First-principles data

r2SCAN+rVV10 predicts that anatase-phase TiO2 with 1 Ti replaced by In and 1 O replaced by F in a cell of 16 formula units (stress-free orthorhombic cell (Pmm2), most stable ordering examined, axes of the anatase prototype with a ≤ b) (remark: not checked against measurements; the cell is polar, so this may be a frozen ferroelectric's response; includes local shifts around the defects) has an ionic polarisation using formal charges of 1.8 μC/cm2. DFT-PBEsol predicts that (In, Ta) co-doped rutile TiO2 with 1 In and 1 Ta on Ti sites in 16 formula units (lowest-energy configuration found, relaxed to zero stress, space group Cm, parent rutile axes with a ≤ b) (remark: not checked against measurements; the rutile cell can't hold a distortion that may lower it; functionals disagree on how polar it is; the cell is polar, so this may be a frozen ferroelectric's response; undoped rutile TiO2 comes out much too soft; includes local shifts around the defects) has an ionic polarisation using formal charges of 10.3 μC/cm2. DFT (LDA) gives rutile TiO2 with 2 Y for Ti and 1 O vacancy in 8 formula units (lowest arrangement found, (101) film clamped to the lattice of MoO2, space group P1, the ideal rutile cell's axes) (remark: not checked against measurements; the film keeps a shear from its dopants' order; undoped rutile TiO2 comes out much too soft; includes local shifts around the defects) an ionic polarisation using formal charges of 9.5 μC/cm2. r2SCAN+rVV10 gives a perovskite BaTiO3 supercell of 8 formula units with 2 O replaced by N and another 1 O removed (stress-free P1 cell, most stable ordering found, pseudocubic frame with a ≤ b ≤ c) (remark: not checked against measurements; the cell is polar, so this may be a frozen ferroelectric's response; includes local shifts around the defects) an ionic polarisation using formal charges of 19.8 μC/cm2. r2SCAN+rVV10 gives (In, V) co-doped rutile TiO2 with 1 In and 1 V on Ti sites in 16 formula units (lowest-energy configuration found, relaxed to zero stress, space group Cm, parent rutile axes with a ≤ b) (remark: not checked against measurements; the cell is polar, so this may be a frozen ferroelectric's response; undoped rutile TiO2 comes out much too soft; includes local shifts around the defects) an ionic polarisation using formal charges of 13.7 μC/cm2. r2SCAN+rVV10 predicts that (Nd, Al) co-substituted perovskite BaTiO3 (3 Nd on Ba sites and 3 Al on Ti sites per 8 formula units) (single stress-free SQS cell, P1, axes apc ≤ bpc ≤ cpc) (remark: not checked against measurements; the cell is polar, so this may be a frozen ferroelectric's response; includes local shifts around the defects) has an ionic polarisation using formal charges of 7.6 μC/cm2.